DFT results

When a C atom (bonded to 3 H and O) of intact adsorbed MeOH on bare 4H-SiC(11-20) (coverage 0.93 per nm²) is calculated with PBEsol ΔSCF on r2SCAN+rVV10 geometries (remark: at best metastable, as a reacted form is lower; less sure, as electrons probably drifted into a level that the hole pulls down), the core-level C 1s binding energy (from the vacuum level of the adsorbate-free surface, calibrated to one measured line) is 292.06 eV and the core-level C 1s binding-energy shift (relative to the substrate's own line) is 3.96 eV.